Calculations on the beryllium–lutetium neutral-atom pair in isolation (lowest state found, E(AB) − E(A) − E(B)) with scalar-relativistic LDA (remark: not checked against measurements) yield an interatomic potential at 1.6 Å of 3.627 eV, an interatomic potential at 1.8 Å of 1.467 eV, an interatomic potential at 2 Å of 0.067 eV, an interatomic potential at 2.2 Å of -0.557 eV and an interatomic potential at 2.4 Å of -0.890 eV. With CCSD(T)//ωB97X-D3(BJ), we obtain for the gas-phase dissociative ionization e⁻ + TeH(OMe) → TeH + OCH3⁺ (rearranged) + 2 e⁻ (remark: not checked against measurements) a thermochemical onset at 0 K of 9.21 eV. With DD-PBE0 on HSE06 geometries, we obtain for the C–P complex (C_i–P_Si) in 4H-SiC (space group P63mc, hexagonal) (4H polytype, charge 0, spin 1/2, on the hexagonal site of Si, about Cs symmetry, nucleus: Si with 5 C at 1.86 to 2.21 Å, 2.21 Å from the atom with the most spin, mean of 2 alike) a site spin magnetisation (Voronoi-cell integration) of 0.034 electrons. With r2SCAN on r2SCAN+rVV10 geometries, we obtain for a free-standing (101) film of 6 cation layers cut from rutile (P42/mnm) GeO2 (at +2% biaxial strain, bare) (remark: not checked against measurements) a surface energy σ (mean of both faces, relative to the equally strained crystal) of 1.60 J m-2, an energy relative to the bulk rutile (P42/mnm) phase without strain of 422.4 meV per cation, an energy of the equally strained crystal that it was cut from relative to the bulk rutile (P42/mnm) phase without strain of 20.7 meV per cation and a vacuum-level difference ΔE_vac between the two sides (absolute value) of 0.00 eV. Calculations on the reaction SiH3Cl(g) → SiH3* + Cl* (dissociative adsorption) at two top atoms that surface each other across a trough (bare Si and bare Si) on otherwise H-covered Si(110) (1.25 nm² cell) with transition-state theory on rev-vdW-DF2//r2SCAN+rVV10 (remark: r2SCAN+rVV10 missed its lab check on barriers) yield a lg(r/s⁻¹) per free surface site, gas → TS, 1 Torr, 400 °C of 2.4, a lg(r/s⁻¹) per free surface site, gas → TS, 1 Torr, 600 °C of 2.6, a lg(r/s⁻¹) per free surface site, gas → TS, 1 Torr, 800 °C of 2.7, a lg(r/s⁻¹) per free surface site, gas → TS, 1 Torr, 1000 °C of 2.8, a log10 of the rate constant in s⁻¹ from the adsorbed state at 400 °C of 10.6 and a log10 of the rate constant in s⁻¹ from the adsorbed state at 600 °C of 10.9. With scalar-relativistic r2SCAN, we obtain for the aluminum–tin neutral-atom pair in isolation (best candidate found for the electronic ground state) a highest occupied orbital eigenvalue ε_H at 0.2 Å of -3.72 eV, a highest occupied orbital eigenvalue ε_H at 0.25 Å of -4.01 eV, a highest occupied orbital eigenvalue ε_H at 0.3 Å of -5.38 eV, a highest occupied orbital eigenvalue ε_H at 0.35 Å of -3.51 eV, a highest occupied orbital eigenvalue ε_H at 0.45 Å of -1.59 eV and a highest occupied orbital eigenvalue ε_H at 0.5 Å of -1.80 eV. With r2SCAN+rVV10, we obtain for a surface Ru atom (bonded to 9 Ru, and to O of the adsorbate; 1.2 Å below the adsorbate-free surface's top heavy atom) beside intact adsorbed O3 on O(2×2)/Ru(0001) surface with hcp-site O at 1/4 ML coverage (0.99 nm⁻² coverage) (remark: at best metastable, as a reacted form is lower) a shortest Ru-Ru bond distance of 2.59 Å, a Ru-Ru bond length (max) of 2.72 Å and a r(Ru_surf–O_ads) of 1.95 Å. Calculations on D022 Al3Nb (space group I4/mmm) (r2SCAN structure) with r2SCAN with spin–orbit coupling + Boltzmann transport with a constant mean free path (remark: not checked against measurements) yield an orbital contribution to the transverse MR ratio (3-axis avg., B·λ = 100 T·nm) of 2.1 %, an orbital contribution to the transverse MR ratio (3-axis avg., B·λ = 1000 T·nm) of 82 %, a longitudinal Lorentz-force magnetoresistance Δρ/ρ_0 (three-axis mean, B × mean free path = 100 T nm) of 0.32 % and a longitudinal Lorentz-force magnetoresistance Δρ/ρ_0 (three-axis mean, B × mean free path = 1000 T nm) of 5.6 %.